Calculated properties

Task: estimate the ωB97M-V//ωB97X-D3(BJ) result for the gas-phase ion-pair formation e⁻ + RuCpH(CO)2 → RuCp(CO)2⁺ + H⁻ + e⁻ (remark: not checked against measurements).
Answer: thermochemical threshold energy at 0 K 9.18 eV

Task: estimate the ωB97M-V//ωB97X-D3(BJ) result for dissociative ionization of gas-phase AsHBr2 by electron impact to give AsHBr⁺ + Br + 2e⁻ (remark: not checked against measurements).
Answer: thermochemical threshold energy at 0 K 11.23 eV

Q: What does PBE0-D3(BJ)//ωB97X-D3(BJ) give for the gas-phase dissociative ionization e⁻ + n-C4F9 → CF3CF2CF2CF⁺ (rearranged) + F + 2 e⁻ (parent molecule: nonafluorobutyl radical) (remark: not checked against measurements)?
A: The thermochemical threshold energy at 0 K is 14.07 eV.

Q: What does r²SCAN-D4//ωB97X-D3(BJ) give for the gas-phase ion-pair dissociation e⁻ + CH3Br → CH2Br⁺ + H⁻ + e⁻ (remark: not checked against measurements)?
A: The thermochemical threshold energy at 0 K is 12.15 eV.

Task: estimate the PBE0-D3(BJ)//ωB97X-D3(BJ) result for AlFI⁻ formation by electron attachment to gas-phase AlFI2 with loss of a neutral iodine atom (remark: not checked against measurements).
Answer: thermochemical threshold energy at 0 K 1.03 eV

Task: estimate the r²SCAN-D4//ωB97X-D3(BJ) result for dissociative ionization of gas-phase ZnHCl by electron impact to give ZnH⁺ + Cl + 2e⁻ (remark: not checked against measurements).
Answer: thermochemical threshold energy at 0 K 12.71 eV

Q: What does PBE0-D3(BJ)//ωB97X-D3(BJ) give for the gas-phase dissociative electron attachment e⁻ + n-C6H14 → CH3CH2CH2CH2CH2 + CH3⁻ (parent molecule: hexane) (remark: not checked against measurements)?
A: The thermochemical threshold energy at 0 K is 3.76 eV.

Task: estimate the B2GP-PLYP-D3(BJ)//ωB97X-D3(BJ) result for the gas-phase DEA pathway from NBr2 to Br plus a NBr⁻ ion consisting of weakly bound subunits (remark: not checked against measurements).
Answer: thermochemical threshold energy at 0 K 0.23 eV

Q: What does CCSD(T)//ωB97X-D3(BJ) give for the gas-phase dissociative electron attachment e⁻ + GeCl3(NH2) → GeCl2(NH2)⁻ + Cl (remark: not checked against measurements)?
A: The thermochemical threshold energy at 0 K is 0.79 eV.

Q: What does r²SCAN-D4//ωB97X-D3(BJ) give for the gas-phase dissociative electron attachment e⁻ + InMe2(nPr) → InMe(nPr) + CH3⁻ (remark: not checked against measurements)?
A: The thermochemical threshold energy at 0 K is 2.54 eV.

Task: estimate the B2GP-PLYP-D3(BJ)//ωB97X-D3(BJ) result for the gas-phase ion-pair dissociation e⁻ + ZrCl3(NC4H8) → ZrCl2(NC4H8)⁺ + Cl⁻ + e⁻ (ligand: pyrrolidino) (remark: not checked against measurements).
Answer: thermochemical threshold energy at 0 K 8.17 eV

Task: estimate the PBE0-D3(BJ)//ωB97X-D3(BJ) result for dissociative ionization of gaseous TeHCl into TeCl + H⁺ + 2 e⁻ by electron impact (remark: not checked against measurements).
Answer: thermochemical threshold energy at 0 K 16.14 eV